r2SCAN meta-GGA predicts that kappa-phase Hf9Mo4Co (11-20) (spin-paired calculation) has a surface formation energy of 2.32 J/m2.

r2SCAN+rVV10 predicts that the (170) surface of CaAuIn2 in Cmcm has a surface formation energy of 0.97 J/m2.